First-principles data

ZnMn8Zr3 in P3m1 by r²SCAN => occupation n_4d per Zr atom 3.3, centroid of the occupied Zr 4d PDOS (E_F = 0) -1.80 eV, occupation n_3d per Mn atom 5.7, centroid of the occupied Mn 3d PDOS (E_F = 0) -2.88 eV, occupation n_3d per Zn atom 10, centroid of the occupied Zn 3d PDOS (E_F = 0) -7.08 eV
BaI2 in P-62m by r2SCAN shifted to the HSE06 gap+SOC => real part of the refractive index at 589 nm with the electric field perpendicular to c 2.14, n_c(589 nm) 2.10
PbSr3S4 in Pmmm by r2SCAN+rVV10 => mean atomic volume 27.0 Å3/atom
Al4Pt4Y3 in Immm by r²SCAN => formation energy -1.22 eV atom⁻¹
Ga2Mg6Sr in P4/mmm by r²SCAN => worst-axis resistivity scaling figure of merit ρ_0 × λ 16.8 ×10⁻¹⁶ Ω m²
V3Br7Cl in P3m1 by r2SCAN+U+rVV10 => density of states at the Fermi energy 0.58 per eV per atom
Al2AuPtSr in P4/nmm by r²SCAN => worst-axis resistivity scaling figure of merit ρ_0 × λ 27.4 ×10⁻¹⁶ Ω m²
Cu2Pd5Si in Pbam by r²SCAN => imaginary part of the interband dielectric function at 0.5 eV 75, imaginary part of the interband dielectric function at 0.75 eV 62, imaginary part of the interband dielectric function at 1 eV 46, imaginary part of the interband dielectric function at 1.25 eV 36, imaginary part of the interband dielectric function at 1.5 eV 26, imaginary part of the interband dielectric function at 2 eV 17
BaY2Te4 in Pnma by r2SCAN+rVV10 => single-crystal elastic constant C11 71.6 GPa, single-crystal elastic constant C12 25.6 GPa, single-crystal elastic constant C13 28.4 GPa, single-crystal elastic constant C22 75.4 GPa, single-crystal elastic constant C23 32.8 GPa, single-crystal elastic constant C33 76.7 GPa
C17H15N3O4S in P-1 by r2SCAN+rVV10 => ⟨q_Bader⟩(C) 0.11 e, ⟨q_Bader⟩(H) 0.07 e, ⟨q_Bader⟩(O) -0.93 e, ⟨q_Bader⟩(N) -0.75 e, ⟨q_Bader⟩(S) 3.07 e
PtBaSb in I41md by r2SCAN+rVV10 => B_0 71 GPa
FeInZrS3 in Cmcm by r²SCAN => density of states at the Fermi energy 0.22 per eV per atom